Calculated properties

[r2SCAN] SrAgIn2Sn (space group I4mm), neutral Sn-on-In antisite, 25-atom cell: mean outward relaxation of the nearest neighbours around the defect = 0.022 angstrom, maximum atomic displacement in the host lattice = 0.044 angstrom